Computed values

a free-standing (011) film of 8 cation layers cut from polar orthorhombic (Pca21) ZrO2 (polar axis c, 1×2 cell, with 3 × (OH⁻ added on the positive face and H⁺ added on the negative face) per 76 Å² cell) was studied in PBEsol on r2SCAN+rVV10 geometries (remark: not checked against measurements), where its total energy of the corresponding bulk phase relative to the bulk m-phase (P21/c) equals 52.3 meV per cation.